DFT results

* reduced-density amorphous InGaZnO4 (ρ = 4.75 g cm⁻³), Zn atom (bonded to 4 O; 3.49 Å from the defect) at an O vacancy holding two H (charge +2; as one H on metal and a hydroxyl; the missing O was bonded to 2 In, 1 Ga and 1 Zn; nearest metals Ga at 1.9 Å, In at 2.2 Å, In at 2.6 Å, Zn at 2.6 Å and Zn at 3.5 Å): DFT-r2SCAN (remark: such values missed their lab check; a learned potential made the glass; the sign means little, as η is near 1) ⁶⁷Zn quadrupole coupling C_Q (eQV_zz/h) -17.9 MHz, asymmetry parameter η of the electric field gradient tensor 0.93